DFT results

Ti16Sn3MoO40 (space group P1, no. 1) by r2SCAN -> calculated bandgap energy 0.47 eV
Sc2C (space group R-3m), no spin by r2SCAN -> ρ 3.18 g/cm³, crystal binding energy relative to isolated atoms 5.80 eV atom⁻¹, DOS(EF) 0.643 per eV per atom
ZrSi2O6 (space group C2/c, no. 15) by r2SCAN -> formation energy from the elements -3.23 eV atom⁻¹
CdInPS (space group R3m, no. 160), V_S^{×} by r2SCAN+rVV10 -> ΔM_tot per vacancy 0.00 μ_B
In3AsTe3 (space group Cm) by r2SCAN+rVV10 -> magnetic moment per atom 0.00 μB/atom
Be35RhO36 (space group P3m1, no. 156) by r2SCAN -> magnetic moment per atom 0.00 μB/atom
tetragonal pentamolybdenum trisilicide, (3 2 1) slab by PBEsol -> E_vac − EF 4.46 eV
LuSc3Mn4Si4 (space group Pm, no. 6) by r2SCAN -> bulk elastic modulus 90 GPa
ZrTaCN (space group P4/mmm, no. 123), (0 0 1) slab, slab: large by r2SCAN -> adsorption energy E_ads of H at the r2SCAN level -0.277 eV
La4Zn3O9 (space group P2_1/c, no. 14) by PBEsol -> formation energy from the elements -2.66 eV atom⁻¹
ZrTi7V16O32 (space group I-42m, no. 121) by r2SCAN+U -> bulk elastic modulus 179 GPa
MgPtO3 (space group R-3, no. 148) by r2SCAN -> ρ 8.25 g/cm³, formation energy with respect to competing phases 18 meV per atom, crystal binding energy relative to isolated atoms 4.76 eV atom⁻¹
NaAsS2 (space group P2_1/c, no. 14), (0 1 0) slab by r2SCAN -> surface energy 0.13 J m⁻²
Cu2InGaS4 (space group I-42m, no. 121) by HSE06 -> calculated smallest direct band-gap energy Eg,dir 1.43 eV, calculated band gap in the presence of spin-orbit coupling 1.42 eV
Hg2CdTe3 (space group Cc, no. 9), H_i by r2SCAN+rVV10, against HSE06's band edges -> formation energy of interstitial H⁺ with the Fermi level at the valence band maximum 1.10 eV
Ag2In2Te3Se (space group C2, no. 5) by r2SCANh -> calculated bandgap energy 1.03 eV
Ta4Nb2C5 (space group C2/m, no. 12), (1 0 -1) slab by r2SCAN -> surface energy 1.97 J m⁻²
Nb48InSi15 (space group P1, no. 1), dilute-limit In incorporation by r2SCAN -> dopant solution energy 0.92 eV, dissolution energy per dopant atom at saturation 1.26 eV, solute misfit volume ΔV 9.4 Å³, binding energy of the impurity-vacancy pair 0.17 eV
CeAgCd (space group P6_3/mmc, no. 194) by r2SCAN -> bulk elastic modulus 52 GPa
GdBO3 (space group C2/c) by r2SCAN -> elongation of the equilibrium morphology 1.58, flatness of the Wulff polyhedron 1.029, fraction of the Wulff shape covered by the predominant {hkl} family 45 %, Wulff-shape surface energy Σγ_hkl A_hkl/ΣA_hkl 1.03 J m⁻², formation energy at a particle size of 5 nm -3.212 eV atom⁻¹, Wulff shape sphericity Ψ 0.89
Be15FeO16 (space group Cm, no. 8) by r2SCAN, with HSE06's ε∞ -> ω_max(Γ) with LO–TO splitting 1080 cm-1
Co2In2GeO8 (space group C2/m) by r2SCAN -> bulk elastic modulus 201 GPa
CaCuIn4 (space group Cmcm) by r2SCAN -> formation energy from the elements -0.32 eV atom⁻¹
Fe11Rh5 (space group P4/mmm), (102) surface by r2SCAN -> surface energy 2.56 J m⁻²
Li2BaSiS4 (space group I-42m, no. 121), (1 0 0) slab by r2SCAN -> surface energy 0.50 J m⁻²
MgHgSi2P4 (space group I-4, no. 82), P_i by r2SCAN, against HSE06's band edges -> EC − ED 0.85 eV, EA − EV 1.58 eV, trap depth of the deepest defect level, relative to the nearest band edge 0.85 eV
Ru2Be2Ga (space group I4/mmm, no. 139), (0 0 1) slab by r2SCAN -> surface energy 1.47 J m⁻²
Ni5Al6 (space group P-3m1, no. 164), (0001) slab, no spin by r2SCAN -> E_vac − EF 4.42 eV
SnGeTe2 (space group Pm, no. 6), Cl_i by the study of a defect (r2SCAN+rVV10, against HSE06's band edges) -> defect formation energy at mid-gap under the most favorable growth conditions 1.09 eV, interstitial E_f at EF = Eg/2 (elemental chemical potential) -0.51 eV
Ge5Te6 (space group R-3m, no. 166), V_Te^{×} by r2SCAN+D4 -> ΔM_tot per vacancy 0.00 μ_B
Lu2AuZn (space group Fm-3m, no. 225), V_Zn^{×}, Zn-rich by r2SCAN -> energy of formation 1.12 eV
Y4N3 (space group R-3m, no. 166) by PBEsol -> average volume per atom 16.9 Å3/atom